Simulation summary

When CrB2O6 in I41 is calculated with r2SCAN, the calculated density is 1.87 g/cm3 and the E_coh per atom is 5.73 eV atom⁻¹.

When Na4Pt4AgSn in C2 is calculated with r2SCAN, the calculated density is 8.52 g/cm3, the E_coh per atom is 3.57 eV atom⁻¹ and the density of states at the Fermi energy is 0.32 per eV per atom.

When RbAc2CuSe4 in Cmcm is calculated with r²SCAN+rVV10, the calculated density is 6.10 g/cm3 and the E_coh per atom is 4.74 eV atom⁻¹.

When In2SiF6 in Fm-3m is calculated with r2SCAN, the calculated density is 4.11 g/cm3, the formation energy with respect to competing phases is 23 meV atom⁻¹ and the E_coh per atom is 4.37 eV atom⁻¹.

We ran r2SCAN on Tl3Mn3O9B2 in P321 and found that its calculated density is 6.76 g/cm3, its formation energy with respect to competing phases is 90 meV atom⁻¹ and its E_coh per atom is 4.99 eV atom⁻¹.

We ran r2SCAN on Tc4AcCu3O12 in Im-3 and found that its calculated density is 7.60 g/cm3, its E_coh per atom is 5.38 eV atom⁻¹ and its density of states at the Fermi energy is 0.392 per eV per atom.

We ran r2SCAN on LaKCs2F6 in I4/m and found that its calculated density is 4.11 g/cm3, its formation energy with respect to competing phases is 21 meV atom⁻¹ and its E_coh per atom is 4.68 eV atom⁻¹.

When MnS2 in P21/m is calculated with PBE, the calculated density is 3.07 g/cm3, the E_coh per atom is 3.92 eV atom⁻¹ and the density of states at the Fermi energy is 0.19 per eV per atom. In the lab, MnS2 (hauerite, Pa-3) shows a density of 3.5 g/cm³ (specific gravity of natural mineral).